DFT results

Sr₃Zn₃In (C2/m) by DFT (r2SCAN) -> net magnetization 0.021 T, spin polarisation P(EF) 2 %